First-principles data

1. perovskite-type SrZrO3 in which germanium replaces 1 of the zirconium atoms in 8 formula units, relaxed to zero stress, P-1 symmetry: r2SCAN+rVV10 (remark: not checked against measurements) effective coordination number of Zr 6, largest displacement of Zr from its ideal site 0.00 Å, mean bond length of Ge 1.943 Å, shortest bond of Ge 1.942 Å, effective coordination number of Ge 6, largest displacement of Ge from its ideal site 0.00 Å
2. perovskite-type SrZrO3 in which silicon replaces 1 of the zirconium atoms in 8 formula units, relaxed to zero stress, R-3 symmetry: r2SCAN+rVV10 (remark: not checked against measurements) effective coordination number of Zr 5.9, largest displacement of Zr from its ideal site 0.00 Å, mean bond length of Si 1.866 Å, shortest bond of Si 1.866 Å, effective coordination number of Si 6, largest displacement of Si from its ideal site 0.00 Å